Computed values

When an In atom (neighbours O at 2.08, 2.10, 2.16, 2.20 and 2.25 Å; nearest metal Ga at 2.92 Å; 5.0 Å from the defect) at an O vacancy (charge +1; the missing O was bonded to 3 In; nearest metals In at 1.9 Å, In at 2.0 Å, In at 2.2 Å, Zn at 3.1 Å and In at 3.2 Å) in amorphous InGaZnO4 is calculated with r2SCAN (remark: a learned potential made the glass; it may ionize in a larger cell; this form is never the stable one in HSE06), the s-projected atomic spin population (PAW sphere) is 0.005 electrons, the p spin population ρ_p inside the atom's PAW sphere is 0.002 electrons and the net spin of d character in the atom's projector augmented-wave sphere is 0.000 electrons.
We ran transition-state theory on optB88-vdW//r2SCAN+rVV10 on MoO2Cl2 adsorbed on a full inhibitor layer of (3-aminopropyl)triethoxysilane (bound by APTES + H* → SiC7H18NO2* + C2H6O; 1.4 per nm²), less one molecule per cell, on amorphous SiO2 film surface with an areal OH density of 4.1/nm² (lateral cell area: 1.45 nm²) (remark: not checked against measurements; one patch of a glass that a learned potential made; the slab has a lower form; with estimated vibrations) and found that its Arrhenius E_des for intact molecular desorption at 400 °C is 1.16 eV, its log10 of the rate constant for non-dissociative desorption in s⁻¹ at 250 °C is 6.7, its log10 of the rate constant for non-dissociative desorption in s⁻¹ at 400 °C is 9.3 and its log10 of the rate constant for non-dissociative desorption in s⁻¹ at 550 °C is 10.8.